Calculations on AuIr<sub>2</sub>Ti [P4/mmm, tetragonal] with r²SCAN+SOC yield a volume of 14.9 Å³/atom.

With HSE06, we obtain for Al<sub>2</sub>Ta<sub>8</sub>SiGe [P422, tetragonal] a theoretical band gap of 0.00 eV.

With PBEsol, we obtain for Al<sub>3</sub>AsSb<sub>2</sub> [P3m1, trigonal] (under 0.5 GPa pressure) a theoretical band gap of 0.41 eV.

Calculations on SnSc<sub>2</sub>Si<sub>3</sub>O<sub>11</sub> [P1, triclinic] with HSE06+D3(BJ) (remark: without LO-TO splitting) yield a highest zone-center phonon frequency of 1097 cm-1.

Calculations on FeMn<sub>2</sub>Ti<sub>3</sub> [P4/mmm, tetragonal] ((001) in-plane biaxial strain of +3%) with PET-OMat-S (machine-learned potential) yield a lowest optical phonon at the zone centre (negative if imaginary) of 99.25 cm⁻¹.

With r2SCAN, we obtain for CdLiSb [F-43m, cubic] a formation energy of -0.49 eV/atom.

Calculations on BaScPd2Ga2 [P-3m1] with HSE06 yield a density of states within about 0.2 eV of the Fermi level of 0.593 states/eV per atom, a shear modulus (Hill average) of 10.52 GPa, a Young's modulus (Hill average) of 29.91 GPa, an elastic constant C11 of 113.2 GPa, an elastic constant C12 of 65.23 GPa and an elastic constant C13 of 38.17 GPa.

Calculations on AlMo<sub>2</sub>TiC<sub>2</sub> [P6<sub>3</sub>/mmc, hexagonal] with HSE06 yield a volume of 11.9 Å³/atom.

With PBEsol, we obtain for MgNaAsO<sub>4</sub> [I-4, tetragonal] a formation energy of -1.90 eV/atom.

With r2SCAN, we obtain for Ni<sub>2</sub>CuW [I-4m2, tetragonal] (remark: without LO-TO splitting) a highest zone-center phonon frequency of 262 cm-1.

With SevenNet-l3i5 (machine-learned potential), we obtain for CdScY [I4mm, tetragonal] (remark: without LO-TO splitting) a highest zone-center phonon frequency of 152 cm-1.

Calculations on AlV3O6 [R3] with PBEsol (remark: not the ground state) yield a net magnetic moment of 0.60 μB/atom.